| Compound | Symmetry | Case | Functional | Remark | Result |
|---|---|---|---|---|---|
| ZnSiAsP | #24 | - | r²SCAN | - | one-dimensional root-mean-square displacement of silicon at 0 K 4.7 pm; one-dimensional root-mean-square displacement of silicon at 300 K 7.8 pm; one-dimensional root-mean-square displacement of phosphorus at 0 K 4.7 pm; one-dimensional root-mean-square displacement of phosphorus at 300 K 7.9 pm; one-dimensional root-mean-square displacement of zinc at 0 K 4.6 pm; one-dimensional root-mean-square displacement of zinc at 300 K 9.5 pm |
| CaAlSiO4(OH) | P212121 | at 300 K | r²SCAN | - | lattice component of thermal conductivity (κ_l) 8.1 W/mK; lattice thermal conductivity κ_l in the absence of isotopic disorder 8.2 W/mK; phonon thermal conductivity for a grain size of 100 nm 5.5 W/mK; phononic thermal diffusivity 3.1 mm²/s; constant-volume heat capacity 2.63 MJ/(m³ K); C_v-weighted anharmonic phonon linewidth as % of frequency 1.2 |
| AuCl | I41/amd | holes | HSE06+SOC | - | maximum PF/τ at 300 K 4.1 ×10¹⁰ W/(m K² s); maximum PF/τ at 600 K 11 ×10¹⁰ W/(m K² s); maximum PF/τ at 900 K 21 ×10¹⁰ W/(m K² s) |
| LiTa3O8 | C2/c | electrons | r²SCAN+SOC | - | S (300 K, doping 1e+18 cm⁻³) -603 μV/K; S (300 K, doping 1e+19 cm⁻³) -405 μV/K; S (300 K, doping 1e+20 cm⁻³) -214 μV/K; S (300 K, doping 1e+21 cm⁻³) -62 μV/K |
| FeTiO3 | Cc | - | r²SCAN+U | - | rms displacement u_rms of O along [100] at T = 298 K 0.073 Å; square root of the b-axis mean-square displacement of O at 298 K 0.075 Å; rms displacement of O along c at 298 K 0.075 Å |
| SrAgTeF | #129 | free holes | r²SCAN+SOC | - | maximum PF/τ at 300 K 5.3 ×10¹⁰ W/(m K² s); maximum PF/τ at 600 K 18 ×10¹⁰ W/(m K² s); maximum PF/τ at 900 K 34 ×10¹⁰ W/(m K² s) |
| 1T-tin(IV) selenide | - | - | r²SCAN+rVV10 | without LO-TO splitting | highest-frequency Γ mode without LO–TO splitting 250 cm^-1 |
| wurtzite cadmium(II) sulfide | - | free holes | HSE06+SOC | - | maximum PF/τ at 300 K 11 ×10¹⁰ W/(m K² s); maximum PF/τ at 600 K 33 ×10¹⁰ W/(m K² s); maximum PF/τ at 900 K 58 ×10¹⁰ W/(m K² s) |
| beta-manganese dioxide | - | 600 K | r²SCAN+U | - | a-axis κ_ph within one 100 nm crystallite 14 W/mK; intragrain lattice thermal conductivity along b for a grain size of 100 nm 14 W/mK; intragrain lattice thermal conductivity along c for a grain size of 100 nm 27 W/mK |
| double perovskite barium nickel tungstate | - | - | HSE06 | - | ion-clamped dielectric constant 4.52; optical refractive index 2.13; birefringence Δn 0.000; reflectance in the transparent region below the gap 0.130; electronic part of the polarisability (α_el) 17.0 Å³ per formula unit |
| Sr2Bi2O2Te3 | C2/m | holes | HSE06+SOC | - | S (600 K, doping 1e+18 cm⁻³) 540 μV/K; S (600 K, doping 1e+19 cm⁻³) 346 μV/K; S (600 K, doping 1e+20 cm⁻³) 176 μV/K; S (600 K, doping 1e+21 cm⁻³) 59 μV/K |
| hexagonal cesium nickel trifluoride | #194 | 300 K | r²SCAN+U | - | κ_L along a 0.91 W/mK; lattice thermal conductivity along [010] 0.91 W/mK; κ_ph ∥ c 11 W/mK |
| InPS4 | I-4 | holes | r²SCAN+SOC | - | S (300 K, doping 1e+18 cm⁻³) 556 μV/K; S (300 K, doping 1e+19 cm⁻³) 359 μV/K; S (300 K, doping 1e+20 cm⁻³) 176 μV/K; S (300 K, doping 1e+21 cm⁻³) 74 μV/K |
| Tl₂SnO₃ | #62 | conduction-band electrons | HSE06+SOC | - | S (300 K, doping 1e+18 cm⁻³) -376 μV/K; S (300 K, doping 1e+19 cm⁻³) -206 μV/K; S (300 K, doping 1e+20 cm⁻³) -148 μV/K; S (300 K, doping 1e+21 cm⁻³) -37 μV/K |
| SrAg₂RuF₈ | #10 | - | r²SCAN | - | rms displacement u_rms of Ru along [100] at T = 298 K 0.097 Å; square root of the b-axis mean-square displacement of Ru at 298 K 0.084 Å; rms displacement of Ru along c at 298 K 0.105 Å; rms displacement u_rms of F along [100] at T = 298 K 0.141 Å; square root of the b-axis mean-square displacement of F at 298 K 0.127 Å; rms displacement of F along c at 298 K 0.135 Å |
| LaMnOSe₂ | #12 | 300 K | r²SCAN | - | third- to second-order force ratio F_3/F_2 in percent at classical thermal displacements 18; Γ_4ph as a percentage of Γ_total for heat-carrying phonons 7; percentage of lattice thermal conductivity from wave-like tunnelling 6 |